{"compound": "amorphous Ga-Zn oxide (Ga:Zn = 1:5)", "system": "Zn atom (bonded to 5 O; to 4 O without the defect; 2.36 Å from the defect) at interstitial H (charge -1; as a hydroxyl; nearest metals Zn at 2.2 Å, Zn at 2.3 Å, Zn at 2.3 Å, Zn at 2.4 Å and Zn at 2.5 Å)", "method": "LAK on r2SCAN geometries", "remark": "such values missed their lab check; a learned potential made the glass; it may ionize in a larger cell; metals trap two of the electrons, and in HSE06 such forms are almost never as stable as charge +1", "C_Q(⁶⁷Zn) [MHz]": 17.4}